Simulation summary

When a (001)-oriented surface of Nb8V2Mo (C2/m) (10.6 Å thin film) is calculated with DFT-HSE06, the vacuum work function is 3.85 eV. When a tantalum-for-molybdenum substitution (Ta_Mo) in Mo2GaC MAX phase (substituted fraction x = 1/16) is calculated with DFT-r2SCAN, the a-axis lattice constant is 3.066 Å, the unit-cell parameter c is 13.07 Å, the doped-site bond distance d_avg, averaged over the 3 nearest neighbours is 2.139 Å and the ΔV/V (per-atom volumes) is 0.502 %.